Calculated properties

low-density non-crystalline InGaZnO<sub>4</sub> (mass density 5.53 g/cm³), O atom (bonded to 2 In and 1 Zn at 1.96 to 2.07 Å), defect-free, quenched sample 8 by r2SCAN with semicore states (remark: such values missed their lab check; a learned potential made the glass) => ¹⁷O NMR quadrupolar coupling parameter C_Q 5.05 MHz